Simulation summary

We ran PBEsol on Au1 Li1 P2 Y1 (Pmmm) and found that its density ρ is 7.049 g/cm^3, its mean nearest-neighbour distance is 2.530 Å, its length of lattice vector a is 3.836 Å, its length of lattice vector b is 3.843 Å, its c is 5.669 Å and its avg. NN distance at the Au site (8 neighbors) is 2.634 Å.